Calculated properties

PBEsol predicts that AgHg2GaS2Se2 in Cm has a mean distance from Hg to its 4 nearest neighbours of 2.627 Å.